{"formula": "release of one mole of MnC₁₆H₄₀O₈Sb₂ gas from 1/2 mol of crystalline Mn₂(C₈H₂₀O₄Sb)₄", "case": "molecular crystal, space group P-1, Z = 1 in the primitive cell", "xc": "PBE0-D4//rev-vdW-DF2", "remark": "the same calculation in rev-vdW-DF2 missed its lab check on differences between like compounds", "static sublimation energy (no vibrations) [kJ/mol]": 194.7, "sublimation enthalpy at 298 K (estimated as the static energy minus 2RT) [kJ/mol]": 189.7}
{"formula": "orthorhombic ZrSi₂ (zirconium disilicide)", "sg": "Cmcm", "case": "magnesium impurity atoms dissolved, rich limits from the elemental reference phases or the onset of spontaneous vacancy formation, neglecting secondary compound phases", "xc": "optB86b-vdW on r2SCAN geometries", "remark": "the same calculation in r2SCAN missed its lab check", "equilibrium activation energy of diffusion by Si vacancies, from its most stable site (Zr-rich) [eV]": 1.16, "equilibrium activation energy of diffusion by Si vacancies, from its most stable site (Si-rich) [eV]": 2.17}
{"formula": "aqueous Si-N bond scission in Si(OSiH₃)(NH₂)₂-NHSiH₃, a silicon oxynitride cluster, by 2 HF", "case": "reactants plus 3 explicit H2O, preformed etchant complex conc. 1 M, associative mechanism, alt. to lowest path found", "xc": "LC-ωPBE-D3(BJ)/SMD//B3LYP-D4", "remark": "this method missed its lab check; ωB97M-V's Si-N barriers are far below those from measured etch rates", "Gibbs energy barrier at 25 °C (largest rise from the reactants or any minimum reached first) [kJ/mol]": 58.9}
{"formula": "m-hafnium dioxide", "case": "Sn–O complex (Sn_{Hf}–Oᵢ), charge +1, spin 1/2, about C1 symmetry, nucleus: O with 1 Sn at 2.05 Å and 2 Hf at 2.07 to 2.15 Å, 3.3 Å from the atom with the most spin", "xc": "PBEsol on HSE06 geometries", "isotropic ¹⁷O hyperfine coupling a [MHz]": -4.84, "axial ¹⁷O hyperfine coupling b (A∥ = a + 2b) [MHz]": -2.84, "quadrupole coupling eQVzz/h of ¹⁷O [MHz]": -3.81, "net spin on the atom (in its Voronoi cell) [electrons]": 0.017}